formula  symmetry  case  theory  remark  result
threefold As with two Ga and one As neighbour, carrying a dangling bond, near the interface of Al2O3 on As-terminated GaAs(001)  -  1.6 Å into the GaAs from interface 2, the lower As-terminated (001) face of GaAs against Al2O3, total charge 0, reaction: As• + NH3 → As-NH2 + H  RPBE + transition-state theory with a kT/h prefactor  one path at one site in one model; the released atom ends up bonded, not free; an end point may not be fully relaxed; the bonds that change differ from those named; more than one step, with one saddle converged; not checked against measurements  log10 kr (s⁻¹, ZPE-corrected, T = 125 °C) 3.6; log10 kr (s⁻¹, ZPE-corrected, T = 400 °C) 7.6
gaseous Ir(CO)3(NO)  -  name: tricarbonyl(nitrosyl)iridium  G0W0@ωB97X-D3(BJ)//ωB97X-D3(BJ)  not checked against measurements  vertical ionization energy from occupied level 7 (counted from the HOMO, degenerate levels as one) 19.4 eV; vertical ionization energy from occupied level 8 (counted from the HOMO, degenerate levels as one) 19.7 eV; vertical ionization energy from occupied level 9 (counted from the HOMO, degenerate levels as one) 22.8 eV; vertical ionization energy from occupied level 10 (counted from the HOMO, degenerate levels as one) 35.3 eV; vertical ionization energy from occupied level 11 (counted from the HOMO, degenerate levels as one) 36.3 eV
Al3Ir  P63/mmc  free-standing 1.2 nm thick (10-10) film, 10 atomic layers, both faces Al-terminated  PBEsol on rescaled r2SCAN geometries  not checked against measurements; partly reconstructed from the ideal cut  E − E_bulk per atom (0 K, μ of excess atoms set to that of metallic Al) 0.248 eV per atom; excess energy per unit nominal surface area at 0 K with metallic aluminum as the reference for surplus atoms 1.56 J m⁻²
a Ga vacancy near the interface of amorphous SiO2 on amorphous InGaZnO4  -  2.6 Å into the amorphous InGaZnO4 from interface 1  HSE06  one site in one model; a metastable level; includes a wider rearrangement of the stack; this method missed its lab check  Et − Ev (+1/0), a-InGaZnO4 1.35 eV; Et − Ev (-2/-3), a-InGaZnO4 1.42 eV
low quartz (silica)  -  tin incorporated on the silicon sublattice complexed with tin incorporated on the silicon sublattice (SnSi–SnSi), charge -1, spin 1/2, about C1 symmetry, nucleus: Si with 4 O at 1.59 to 1.62 Å, 4.89 Å from the atom with the most spin  HSE06  a lower, rearranged state exists  site spin magnetisation (Voronoi-cell integration) 0.005 electrons; PAW-sphere s spin population of the atom 0.002 electrons; p-orbital spin population in the atom's PAW sphere 0.003 electrons; d-projected spin magnetization within the atom's PAW sphere 0.001 electrons
Cu(iPr-amd) + NH2 → Cu(CH3CH(CH3)NC(CH2)NCH(CH3)CH3) + NH3 in the gas phase  -  iPr-amd: N,N'-diisopropylacetamidinate  PW6B95-D3(BJ)//ωB97X-D3(BJ)  the same calculation in ωB97M-V missed its lab check on transition metals' reaction enthalpies  ΔH_rxn at 298 K -46.5 kJ/mol
tetragonal germanium dioxide  -  nitrogen incorporated on the oxygen sublattice complexed with nitrogen incorporated on the oxygen sublattice (NO–NO), most stable geometry for each charge state  HSE06  not checked against measurements  Ω_rel at q = 0 4.3 Å^3
gas-phase reaction Si(CH3)3(N(CH3)2) + CH3CH2OH → Si(CH3)3(OCH2CH3) + HN(CH3)2  -  -  transition-state theory with Eckart tunneling on r2SCAN-D4//ωB97X-D3(BJ)  the same calculation in ωB97M-V missed its lab check on rates  common logarithm of the high-pressure limiting rate coefficient in cm³ molecule⁻¹ s⁻¹ at 100 °C -25.5; common logarithm of the high-pressure limiting rate coefficient in cm³ molecule⁻¹ s⁻¹ at 200 °C -23.4; common logarithm of the high-pressure limiting rate coefficient in cm³ molecule⁻¹ s⁻¹ at 300 °C -22.1; common logarithm of the high-pressure limiting rate coefficient in cm³ molecule⁻¹ s⁻¹ at 400 °C -21.1
cubic yttrium oxide  Ia-3, #206  zirconium incorporated on the yttrium sublattice complexed with fluorine incorporated on the oxygen sublattice (ZrY–FO), charge +1, spin 1/2, on the Y site with 6 O at a mean 2.28 Å, about C1 symmetry, nucleus: Y with 6 O at 2.25 to 2.34 Å, 3.48 Å from the atom with the most spin  HSE06  hardly checked against measurements for such a metal; the isotropic part lacks core polarization  ⁸⁹Y hyperfine A-tensor eigenvalue of smallest magnitude -6.90 MHz; ⁸⁹Y HFC principal value (middle in magnitude) -7.18 MHz; ⁸⁹Y hyperfine A-tensor eigenvalue of largest magnitude -7.98 MHz
sapphire (alumina)  -  zinc incorporated on the aluminum sublattice complexed with yttrium incorporated on the aluminum sublattice (ZnAl–YAl), charge +1, spin 1, about C1 symmetry, nucleus: O with 4 Al at 1.88 to 2.04 Å, 2.45 Å from the atom with the most spin  PBEsol on HSE06 geometries  -  isotropic hyperfine interaction with the oxygen-17 nucleus -6.60 MHz; ¹⁷O anisotropic hfi parameter (A∥ − a)/2 -13.3 MHz; CQ(¹⁷O) -1.17 MHz; site spin magnetisation (Voronoi-cell integration) 0.164 electrons
AlSb (F-43m) with Te on 3.12% of the Sb sites (5.4×10²⁰ cm⁻³)  -  periodic array of neutral dopants, at the undoped r2SCAN+rVV10 lattice, no spin-orbit coupling  TASK on r2SCAN geometries  not checked against measurements  free-electron count per dopant 1
polar orthorhombic (Pca21) HfO2 with La on 6.25% of the cation sites and compensating vacancies on 1.56% of the O sites  -  clamped to the polar phase's (111) plane at +2% biaxial strain, in its own lowest orientation, one quasi-random Hf30La2O63 cell  PBEsol  not checked against measurements  smallest pseudocubic lattice constant 5.088 Å; bpc (apc ≤ bpc ≤ cpc) 5.119 Å; long-axis lattice parameter of the pseudocubic cell 5.302 Å
the reaction MoCp(CO)2* → Mo(CO)2* + (Cp)* on Mo(110) precovered with 11.4 O per nm²  -  1.75 nm² cell  rev-vdW-DF2  this method missed its lab check on clean surfaces' barriers; the layer has a lower arrangement that the search missed; the barrier may be far too high, as the path may not begin at the reactant's lowest pose; the surface itself rearranges; the layer rearranges into a higher form than its reference, and a lower one may exist; the saddle is mainly another motion than the bond's breaking; the clean surface's cell may differ in width  change in apparent activation energy relative to the clean surface, both measured from the gas phase 3.20 eV
adsorbed Al(CH3)2Cl on Al3Sc(111) (mixed Al/Sc termination, Br precoverage 7.7 nm⁻²)  -  1.16 nm² surface supercell  rev-vdW-DF2  -  net adsorbate charge (Bader partitioning of the electron density) -0.01 e; ΔWF on adsorption 0.32 eV; ω_max of the adsorbate (harmonic) 3013 cm⁻¹
non-crystalline GeSe  -  reaction Ge-Se + H2 → Ge-H + H-Se of one molecule with one Ge-Se bond, single 2.48 Å Ge-Se bond singled out for a low TS, attacked Ge center bearing 2 Se and 2 Ge, outgoing Se attached to 2 Ge with its other bond 86° from the one that breaks  r2SCAN+rVV10  a learned potential made the glass  zero-point vibrational energy correction for the pre-reactive complex with respect to the separated molecule and glass 0.09 eV; zero-point energy (ZPE) contribution to the transition state energy, referenced to the isolated molecule and the empty glass 0.08 eV
amorphous In-Zn oxide (In:Zn = 1:2)  -  Zn atom (bonded to 4 O; 3.41 Å from the defect) at an O vacancy (charge +2; the missing O was bonded to 2 In and 2 Zn; nearest metals In at 2.2 Å, Zn at 2.2 Å, In at 2.3 Å, Zn at 2.8 Å and Zn at 3.4 Å)  r2SCAN  not checked against measurements; a learned potential made the glass; without the cell's charged background, about 0.2 eV higher per unit of positive charge; with the core hole its sign may differ  initial-state Zn 1s core-level shift (CLS) from the mean Zn binding energy in the defect-free film 0.08 eV; defect-induced initial-state shift in the Zn 1s binding energy of the same atom 0.00 eV
Ti substituting for W at the coincidence interface of tetragonal WSi2(110) with Ta-terminated WC-type TaN(0001)  -  most stable site, one solute atom per 0.71 nm², matched at 4:9 surface cells, rotated by 0.2°, TaN strained by 3.1% and 2.3%  r2SCAN  an idealized interface, with no sites tried inside the TaN  nearest Si neighbor distance of the Ti solute 2.56 Å; nearest Ta neighbor distance of the Ti solute 2.56 Å; nearest W neighbor distance of the Ti solute 3.21 Å; Bader charge of the Ti solute 1.09 e; Hirshfeld spin moment of the Ti solute 0.00 Bohr magnetons; Voronoi atomic volume of segregated Ti 14.6 Å^3
bare zinc-blende ZnS(110)  -  C atom (bonded to H and 2 C) of intact adsorbed acetylacetone (enol), surface concentration Γ = 0.82 nm⁻²  r2SCAN+rVV10  -  internuclear distance of the carbon-hydrogen bond 1.08 Å; min. C-C bond distance 1.38 Å; largest bond length d(C–C) 1.42 Å; height relative to the topmost heavy atom of the surface before adsorption 3.2 Å
rearranged form of bare β-Si3N4(0001), after replacing 2.0 N per nm² by 3 Br each  -  reaction N(surface) + 3 HBr(g) → 3 Br(surface) + NH3(g), 1.50 nm² cell  rev-vdW-DF2//r2SCAN+rVV10  not checked against measurements; a rebuilt layer, which a real surface needn't reach; its edge-sharing tetrahedra may be unusually reactive  mean ΔE_rxn from zero up to this coverage -6.85 eV; mean ΔE_rxn from 1.3 nm⁻² up to this coverage -7.46 eV
surface reaction I2_ads → 2 I_ads at the Co/Si-terminated (110) surface of CoSi2  -  -  optB88-vdW//rev-vdW-DF2  the same calculation in rev-vdW-DF2 missed its lab check; no saddle, as the path falls straight to the products; a reactant or product has no intact minimum  maximum energy along the proposed reaction path, relative to the gas-phase reactant -1.24 eV
amorphous In-Ga-Zn oxide (In:Ga:Zn = 3:1:2)  -  O atom (bonded to 1 In and 3 Zn; 3.57 Å from the defect) at interstitial H (charge +1; as a hydroxyl; nearest metals In at 2.4 Å, In at 2.4 Å, Ga at 2.4 Å, Zn at 2.6 Å and Zn at 3.2 Å)  LAK on r2SCAN geometries  such values missed their lab check; a learned potential made the glass  C_Q (e²qQ/h) of ¹⁷O -2.63 MHz
ML NbOI2 (NbOI2 structure)  -  +4% along the metal-oxygen chain axis, halogen-bridged axis held at its value, relaxed from the polar configuration  PBEsol  not checked against measurements  VBM energy with the top-side vacuum level set to zero -5.250 eV; energy of the conduction band bottom with the top-side vacuum level set to zero -4.173 eV
4H-SiC  P63mc  Sc on Si's site next to vanadium (V, which isn't a vacancy) on Si's site, 4H polytype, charge -1, spin 1/2, on the quasi-cubic site of Si and the quasi-cubic site of Si, about C1 symmetry, nucleus: Sc with 4 C at 2.10 to 2.14 Å, part of the defect, 3.09 Å from the atom with the most spin  PBEsol on HSE06 geometries  -  site spin magnetisation (Voronoi-cell integration) -0.001 electrons
MgF2(110)  -  ligand transfer F* + SnCl4 → Cl* + SnFCl3, which hands Cl to a top Mg atom (originally bonded to 5 F), 1.58 nm² cell  r2SCAN+rVV10  this method missed its lab check on barriers; a higher saddle may lie on the way; a lower path may exist; the product has a lower form; the saddle may be that of another motion  max_(i<j) (Ej − Ei) along the reaction path, including desorption 2.90 eV